{"compound": "gas-phase abstraction reaction of SiH2I2 with SiCl3 to give SiH2I and SiCl3I", "method": "CCSD(T)//ωB97X-D3(BJ)", "remark": "the same calculation in ωB97M-V missed its lab check on activation energies; its basis overbinds saddles with such heavy atoms, so the barrier is probably too low", "ΔH‡(298 K) relative to separated reactants on the doublet surface [kJ mol⁻¹]": 11.7}
{"compound": "the gas-phase ligand exchange RhCl3 + SiH2I2 → RhCl2I + SiH2ClI", "method": "PW6B95-D3(BJ)//ωB97X-D3(BJ)", "remark": "not checked against measurements; a ground state's spin is unsure", "activation enthalpy ΔH‡ at 298 K for the singlet pathway from isolated reactants [kJ mol⁻¹]": -70.5}
{"compound": "gas-phase protolysis TaH3Cp2 + CH3CH2OH → TaH3(CH3CH2O)Cp + CpH", "method": "r2SCAN-D4//ωB97X-D3(BJ)", "remark": "the same calculation in ωB97M-V missed its lab check on activation energies; part of the path wasn't followed, so the barrier may be higher", "activation enthalpy ΔH‡ at 298 K for the singlet pathway from isolated reactants [kJ mol⁻¹]": 107.7}
{"compound": "the gas-phase silylation V(N(CH3)2)4 + SiH4 → V(N(CH3)2)3(SiH3) + HN(CH3)2", "method": "PBE0-D3(BJ)//ωB97X-D3(BJ)", "remark": "not checked against measurements", "ΔH‡(298 K) relative to separated reactants on the doublet surface [kJ mol⁻¹]": 115.4}
{"compound": "gas-phase protolysis Rh(cod)Cp + HBr → Rh(cod)Br + CpH", "system": "cod: 1,5-cyclooctadiene", "method": "ωB97M-V//ωB97X-D3(BJ)", "remark": "this method missed its lab check on activation energies; the saddle lies below the separated products", "activation enthalpy ΔH‡ at 298 K for the singlet pathway from isolated reactants [kJ mol⁻¹]": 60.0}
{"compound": "the gas-phase ligand exchange SiBr4 + Al(N(CH3)2)3 → SiBr3N(CH3)2 + Al(N(CH3)2)2Br", "method": "PW6B95-D3(BJ)//ωB97X-D3(BJ)", "remark": "not checked against measurements", "activation enthalpy ΔH‡ at 298 K for the singlet pathway from isolated reactants [kJ mol⁻¹]": 2.5}
{"compound": "oxidative addition Mo(C6H6)(CO)2(g) + SiH2Cl2(g) → Mo(SiH2Cl)(C6H6)Cl(CO)2(g)", "method": "PBE0-D3(BJ)//ωB97X-D3(BJ)", "remark": "the same calculation in ωB97M-V missed its lab check on activation energies; part of the path wasn't followed, so the barrier may be higher", "activation enthalpy ΔH‡ at 298 K for the singlet pathway from isolated reactants [kJ mol⁻¹]": -58.8}
{"compound": "the gas-phase ligand exchange SiCl(CH3)3 + GeH4 → SiH(CH3)3 + GeH3Cl", "method": "r2SCAN-D4//ωB97X-D3(BJ)", "remark": "not checked against measurements", "activation enthalpy ΔH‡ at 298 K for the singlet pathway from isolated reactants [kJ mol⁻¹]": 202.2}
{"compound": "gas-phase reaction MoCp2 + SiF(OH)(OSiH3)2 → MoH(OSiF(OSiH3)2)Cp2", "system": "second reactant: a molecular model of a silanol beside a fluoride; surface modeled: silica", "method": "PBE0-D3(BJ)//ωB97X-D3(BJ)", "remark": "not checked against measurements", "ΔH‡(298 K) relative to separated reactants on the triplet surface [kJ mol⁻¹]": 60.8}
{"compound": "protolytic elimination of HCl from SiCl4 + CH3CH2OH to form SiCl3OCH2CH3 in the gas phase", "method": "PW6B95-D3(BJ)//ωB97X-D3(BJ)", "remark": "the same calculation in ωB97M-V missed its lab check on activation energies; part of the path wasn't followed, so the barrier may be higher", "activation enthalpy ΔH‡ at 298 K for the singlet pathway from isolated reactants [kJ mol⁻¹]": 58.5}
{"compound": "protonolysis reaction Ti(CH3)Cl3 + (CH3)2NNH2 → Ti(CH3N(CH3)NH)Cl3 + CH4 in the gas phase", "method": "PW6B95-D3(BJ)//ωB97X-D3(BJ)", "remark": "the same calculation in ωB97M-V missed its lab check on activation energies", "activation enthalpy ΔH‡ at 298 K for the singlet pathway from isolated reactants [kJ mol⁻¹]": 33.3}
{"compound": "gas-phase oxidative addition Rh(C2H4)Cp + HF → RhH(C2H4)CpF", "method": "PW6B95-D3(BJ)//ωB97X-D3(BJ)", "remark": "the same calculation in ωB97M-V missed its lab check on activation energies", "activation enthalpy ΔH‡ at 298 K for the singlet pathway from isolated reactants [kJ mol⁻¹]": 22.8}